compound & symmetry & functional & volume [Å³ per atom] \\
\hline
Nb2WB6 & R-3m & DFT-PBEsol & 8.9 \\